Simulation summary

## Zn2Cd2Se3Te (11-20) surface [R3m, no. 160], 8.4 Å thin film
HISS+SOC results
conduction band minimum below the vacuum level: 3.75 eV

## SnAgSb (110) surface [F-43m, no. 216], 7.1 Å thin film
LAK results
conduction band minimum below the vacuum level: 4.21 eV

## KTlCl2 [Fm-3m], (110) surface, 8.0 Å film
LDA results
conduction band minimum below the vacuum level: 2.82 eV

## PdRb2P2 (100) surface [Cmcm, no. 63], 6.5 Å thin film
r2SCAN results
conduction band minimum below the vacuum level: 0.57 eV

## HgGa2Po4 [I-42m], (101) surface, 16.5 Å film
HSE06 results
conduction band minimum below the vacuum level: 4.25 eV

## Ca4O3F2 (110) surface [C2/m, no. 12], 12.6 Å thin film
r2SCAN results
conduction band minimum below the vacuum level: 1.24 eV

## RhTeBr [P3m1, no. 156], 2D sheet, 2L
HSE06+D3(BJ) results
remark: doubtful
conduction band minimum below the vacuum level: 3.77 eV

## PtS2Cl2 [C2/m, no. 12], 2D sheet, thickness 1 layer
r2SCAN+D3(BJ) results
conduction band minimum below the vacuum level: 6.18 eV

## VZrS4 (010) surface [Pc, no. 7], 18.1 Å thin film
HSE03 results
conduction band minimum below the vacuum level: 5.30 eV

## Ba2CdTeO6 [Fm-3m], (110) surface, 5.9 Å film
HISS+SOC results
conduction band minimum below the vacuum level: 3.87 eV

## HgCaSrAs2 (100) surface [Cmc21, no. 36], 8.7 Å thin film
PBEsol results
conduction band minimum below the vacuum level: 3.47 eV

## Lu2CCl2 [R-3m], sheet, 2 layers
TM results
conduction band minimum below the vacuum level: 4.76 eV

## monoclinic zirconia (110) surface [P21/c, no. 14], 10.9 Å thin film
HSE06 results
conduction band minimum below the vacuum level: 1.54 eV
expt.: ZrO2 (phase not stated): electron affinity 2.07 eV

## IrNaS2 (10-10) surface [P-3m1, no. 164], 6.3 Å thin film
HSE06 results
conduction band minimum below the vacuum level: 4.40 eV

## SbSeO, 2D sheet
HSE06 results
conduction band minimum below the vacuum level: 3.22 eV

## Tl2ReCl2Br4 [C2/m], (001) surface, 11.8 Å film
SCAN+rVV10 results
remark: not the ground state
conduction band minimum below the vacuum level: 4.67 eV